{"compound": "wurtzite aluminium nitride", "system": "vacancy-Mg pair (V_N–Mg_Al), charge -1, spin 1/2, about Cs symmetry, nucleus: Al with 4 N at 1.88 to 1.89 Å, 3.04 Å from the atom with the most spin", "method": "r2SCAN on HSE06 geometries", "remark": "the sign means little, as η is near 1", "quadrupole coupling constant CQ(²⁷Al) [MHz]": -0.81}
{"compound": "sapphire (aluminum(III) oxide)", "system": "vacancy-Y pair (V_Al–Y_Al), charge 0, spin 1/2, about C1 symmetry, nucleus: Al with 6 O at 1.86 to 1.97 Å, part of the defect, 3.64 Å from the atom with the most spin", "method": "PBEsol on HSE06 geometries", "remark": "a lower, rearranged state exists", "quadrupole coupling constant CQ(²⁷Al) [MHz]": 4.98, "integrated spin magnetization in the atom's Voronoi volume [electrons]": 0.000}